formula & symmetry & case & method & result & lab value \\
\hline
AgSc$_3$N & C2/c, No. 15 & - & r2SCAN & crystallographic density D$_x$ 4.97 g/cm³; formation energy with respect to competing phases -28 meV atom⁻¹; crystal binding energy relative to isolated atoms 4.97 eV/atom; Fermi-level density of states 0.81 per eV per atom & - \\
Ga$_4$HgSb$_4$Te & R3m, No. 160 & - & r2SCAN & crystallographic density D$_x$ 6.05 g/cm³; formation energy with respect to competing phases 8 meV atom⁻¹; crystal binding energy relative to isolated atoms 2.65 eV/atom & - \\
Y5CuTe4 & I4/m & - & r2SCAN+rVV10 & crystallographic density D$_x$ 6.01 g/cm³; formation energy with respect to competing phases 34 meV atom⁻¹; crystal binding energy relative to isolated atoms 4.87 eV/atom; Fermi-level density of states 0.32 per eV per atom & - \\
SnNa$_4$Se$_4$ & P$\bar{4}$2$_1$c, No. 114 & - & r2SCAN & crystallographic density D$_x$ 3.59 g/cm³; formation energy with respect to competing phases -30 meV atom⁻¹; crystal binding energy relative to isolated atoms 3.06 eV/atom & SnNa4Se4 (tetragonal): density 3.61 g/cm³ (single crystal, calculated from X-ray cell) \\
Pt$_5$Ra & P6/mmm, No. 191 & - & r2SCAN & crystallographic density D$_x$ 16.77 g/cm³; formation energy with respect to competing phases -47 meV atom⁻¹; crystal binding energy relative to isolated atoms 5.46 eV/atom; Fermi-level density of states 0.55 per eV per atom & - \\
Y$_3$As$_2$Te & P$\bar{3}$m1, No. 164 & - & r2SCAN+rVV10 & crystallographic density D$_x$ 5.81 g/cm³; formation energy with respect to competing phases 1 meV atom⁻¹; crystal binding energy relative to isolated atoms 5.42 eV/atom; Fermi-level density of states 0.23 per eV per atom & - \\
CdNa$_4$P$_2$ & R$\bar{3}$m, No. 166 & - & r2SCAN & crystallographic density D$_x$ 2.40 g/cm³; formation energy with respect to competing phases 1 meV atom⁻¹; crystal binding energy relative to isolated atoms 2.20 eV/atom & - \\
sudovikovite (PtSe$_2$) & - & - & optB88-vdW & crystallographic density D$_x$ 9.15 g/cm³; formation energy with respect to competing phases -88 meV atom⁻¹; Fermi-level density of states 0.24 per eV per atom & density 9.53 g/cm³ \\
Zr$_3$P & P4$_2$/n, No. 86 & - & r2SCAN & crystallographic density D$_x$ 6.41 g/cm³; formation energy with respect to competing phases -49 meV atom⁻¹; crystal binding energy relative to isolated atoms 6.06 eV/atom; Fermi-level density of states 0.72 per eV per atom & - \\
CaAs$_2$O$_6$ & P$\bar{3}$1m, No. 162 & - & optB86b-vdW & crystallographic density D$_x$ 4.54 g/cm³; formation energy with respect to competing phases -91 meV atom⁻¹ & - \\
ReBe$_8$Zn$_7$S$_{16}$ & P1, No. 1 & - & r2SCAN & crystallographic density D$_x$ 3.75 g/cm³; formation energy with respect to competing phases 170 meV atom⁻¹; crystal binding energy relative to isolated atoms 3.87 eV/atom & - \\
Al$_7$Pt$_4$Ca$_3$ & I4/mmm, No. 139 & - & r2SCAN & crystallographic density D$_x$ 6.77 g/cm³; formation energy with respect to competing phases 218 meV atom⁻¹; crystal binding energy relative to isolated atoms 4.62 eV/atom; Fermi-level density of states 0.53 per eV per atom & - \\
ordered GaSb$_{0.25}$As$_{0.75}$ & P$\bar{4}$3m, No. 215 & - & r2SCAN+rVV10 & crystallographic density D$_x$ 5.42 g/cm³; formation energy with respect to competing phases 29 meV atom⁻¹; crystal binding energy relative to isolated atoms 3.37 eV/atom & - \\
Ti$_2$Cu$_2$Nd$_2$Ba$_2$O$_{11}$ & P4/mmm, No. 123 & - & r2SCAN & crystallographic density D$_x$ 6.61 g/cm³; formation energy with respect to competing phases -6 meV atom⁻¹ & - \\
Ho5Tl2Ga & I4/mcm & - & r2SCAN & crystallographic density D$_x$ 10.15 g/cm³; formation energy with respect to competing phases -2 meV atom⁻¹; Fermi-level density of states 0.48 per eV per atom & - \\
Rh$_2$Sr$_3$O$_7$ & Pbcn, No. 60 & - & r2SCAN & crystallographic density D$_x$ 6.15 g/cm³; formation energy with respect to competing phases 10 meV atom⁻¹; crystal binding energy relative to isolated atoms 5.05 eV/atom; Fermi-level density of states 0.37 per eV per atom & - \\
ZnCd$_2$Se$_2$S & Cmc2$_1$, No. 36 & - & r2SCAN+rVV10 & crystallographic density D$_x$ 5.31 g/cm³; formation energy with respect to competing phases 22 meV atom⁻¹; crystal binding energy relative to isolated atoms 2.91 eV/atom & - \\
RuGd$_3$O$_7$ & Cmcm, No. 63 & - & r2SCAN+rVV10 & crystallographic density D$_x$ 8.01 g/cm³; formation energy with respect to competing phases -14 meV atom⁻¹; crystal binding energy relative to isolated atoms 6.61 eV/atom & - \\
Ga$_3$Au$_2$Y$_3$ & Cmcm, No. 63 & - & r2SCAN & crystallographic density D$_x$ 8.43 g/cm³; formation energy with respect to competing phases 20 meV atom⁻¹; crystal binding energy relative to isolated atoms 4.32 eV/atom; Fermi-level density of states 0.42 per eV per atom & - \\
Zr$_8$C$_3$N$_4$ & C2/m, No. 12 & - & r2SCAN & crystallographic density D$_x$ 6.82 g/cm³; formation energy with respect to competing phases 24 meV atom⁻¹; crystal binding energy relative to isolated atoms 7.32 eV/atom; Fermi-level density of states 0.18 per eV per atom & - \\
PtK$_6$Sb$_2$ & R$\bar{3}$m, No. 166 & - & r2SCAN+rVV10 & crystallographic density D$_x$ 3.52 g/cm³; formation energy with respect to competing phases 45 meV atom⁻¹; crystal binding energy relative to isolated atoms 2.38 eV/atom & - \\
AsTeS2 & P1 & - & vdW-DF3-opt2 & crystallographic density D$_x$ 4.16 g/cm³; formation energy with respect to competing phases 72 meV atom⁻¹ & - \\
ZnSc$_6$Te$_2$ & P$\bar{6}$2m, No. 189 & - & r2SCAN+rVV10 & crystallographic density D$_x$ 4.94 g/cm³; formation energy with respect to competing phases 9 meV atom⁻¹; crystal binding energy relative to isolated atoms 4.27 eV/atom; Fermi-level density of states 0.97 per eV per atom & - \\
fcc Th & - & NM calculation & r2SCAN & crystallographic density D$_x$ 12.04 g/cm³; crystal binding energy relative to isolated atoms 5.94 eV/atom; Fermi-level density of states 1.155 per eV per atom & Th (Fm-3m): cohesive energy 5.926 eV per atom (0 K); Th (fcc (α), Fm-3m): density 11.7 g/cm³ \\